First-principles data

compound, space group, case, method, result
GeAs2O4, P21/c, "Se on As's site, site 4e at 0.38 0.14 -0.0", HSE06, trap level E_t − E_v (+1/−1) 1.75 eV; trap depth E_c − E_t (+1/−1) 2.23 eV; trap level E_t − E_v (−1/−3) 1.99 eV; trap depth E_c − E_t (−1/−3) 1.99 eV
hexagonal gallium mononitride, -, arsenic dopant on a nitrogen site complexed with a missing nitrogen atom, HSE06, association energy (positive if bound) for Fermi energy at the valence band edge 0.06 eV; association energy (positive if bound) for Fermi energy at mid-gap 0.39 eV; association energy (positive if bound) for Fermi energy at the conduction band edge 1.23 eV; association energy (positive if bound) for neutral defects 0.82 eV